{"compound": "CuNiF6", "space_group": "R-3", "system": "(11-20) slab, 7.3 Å thick layer", "method": "r2SCAN", "remark": "doubtful", "E_surf [J/m^2]": 0.76}
{"compound": "Y2Pd2Ga", "space_group": "P4/mbm", "system": "(101) surface, 11.5 Å film", "method": "r2SCAN", "E_surf [J/m^2]": 1.25}
{"compound": "Co2Zr3Mg", "space_group": "P4/mmm", "system": "(110) slab, 8.6 Å thick layer", "method": "EAM (force field)", "E_surf [J/m^2]": 1.71}
{"compound": "Hf8Si", "space_group": "I4/mmm", "system": "(100) surface, 18.6 Å film", "method": "r²SCAN+SOC", "remark": "doubtful: it includes the strain energy of another functional's geometry", "E_surf [J/m^2]": 2.06}
{"compound": "ZrSi2O6", "space_group": "C2/c", "system": "(001) surface, 7.6 Å film", "method": "r2SCAN", "E_surf [J/m^2]": 1.70}
{"compound": "Al", "space_group": "R-3m", "system": "(10-10) slab, 10.7 Å thick layer", "method": "SCAN+rVV10", "remark": "doubtful: it includes the strain energy of another functional's geometry", "E_surf [J/m^2]": 1.17, "experimental value": "Al (Fm-3m): mean surface energy 0.98 J/m² (crystal-vapor)"}
{"compound": "Al2ZnCu2", "space_group": "Pmmn", "system": "(100) slab, 8.1 Å thick layer", "method": "r2SCAN", "E_surf [J/m^2]": 1.39}
{"compound": "CrW3V4", "space_group": "P4/mmm", "system": "(110) slab, 10.7 Å thick layer", "method": "HSE06", "remark": "doubtful: it includes the strain energy of another functional's geometry", "E_surf [J/m^2]": 3.23}
{"compound": "PtPd3Cu3", "space_group": "R-3", "system": "(0001) surface, 8.7 Å film", "method": "r2SCAN", "E_surf [J/m^2]": 1.61}
{"compound": "Cu4BaP2", "space_group": "C2/m", "system": "(110) slab, 11.4 Å thick layer", "method": "PBEsol", "E_surf [J/m^2]": 0.98}
{"compound": "Ti2As", "space_group": "I4/mmm", "system": "(001) slab, 7.0 Å thick layer", "method": "PET-OMat-S (machine-learned potential)", "E_surf [J/m^2]": 1.33}
{"compound": "Mn2Rh3Ge", "space_group": "Cmmm", "system": "(010) surface, 6.4 Å film", "method": "r2SCAN", "E_surf [J/m^2]": 1.66}
{"compound": "K2MnCl4Br2", "space_group": "I4/mmm", "system": "(101) surface, 11.3 Å film", "method": "r²SCAN+rVV10", "remark": "doubtful: it includes the strain energy of another functional's geometry", "E_surf [J/m^2]": 0.16}
{"compound": "ZnMoZrHf", "space_group": "P4mm", "system": "(110) slab, 4.8 Å thick layer", "method": "r²SCAN-L", "remark": "doubtful: it includes the strain energy of another functional's geometry", "E_surf [J/m^2]": 1.79}
{"compound": "Ir3Ru", "space_group": "Pm-3m", "system": "(111) slab, 8.8 Å thick layer", "method": "r2SCAN", "E_surf [J/m^2]": 2.58}
{"compound": "NbHf3CN2", "space_group": "I4mm", "system": "(100) slab, 4.5 Å thick layer", "method": "HSE06", "remark": "doubtful: it includes the strain energy of another functional's geometry", "E_surf [J/m^2]": 1.67}
{"compound": "RhZrSc4", "space_group": "C2/m", "system": "(110) slab, 9.4 Å thick layer", "method": "r2SCAN", "E_surf [J/m^2]": 1.59}
{"compound": "TaCoBaO5", "space_group": "C2/c", "system": "(110) slab, 10.6 Å thick layer", "method": "vdW-DF-C09", "remark": "doubtful: it includes the strain energy of another functional's geometry", "E_surf [J/m^2]": 0.94}
{"compound": "Ga2In3P5", "space_group": "I-4m2", "system": "(100) slab, 4.0 Å thick layer", "method": "r2SCAN", "E_surf [J/m^2]": 0.62}
{"compound": "ZnRh2Mg2", "space_group": "P4/mbm", "system": "(101) slab, 13.2 Å thick layer", "method": "HSE12s", "remark": "doubtful: it includes the strain energy of another functional's geometry", "E_surf [J/m^2]": 1.66}
{"compound": "MgCuP", "space_group": "P63mc", "system": "(11-20) surface, 11.8 Å film", "method": "sX-LDA", "remark": "doubtful: it includes the strain energy of another functional's geometry", "E_surf [J/m^2]": 0.80}
{"compound": "PbAg2Br4", "space_group": "C2/m", "system": "(110) slab, 12.7 Å thick layer", "method": "PET-MAD-S 1.6 (machine-learned potential)", "E_surf [J/m^2]": 0.18}
{"compound": "AuV2S4", "space_group": "Imm2", "system": "(100) slab, 6.3 Å thick layer", "method": "r2SCAN", "E_surf [J/m^2]": 1.00}
{"compound": "Fe4ZrSi2", "space_group": "P42/mnm", "system": "(001) slab, 5.5 Å thick layer", "method": "PET-OMat-S (machine-learned potential)", "E_surf [J/m^2]": 2.52}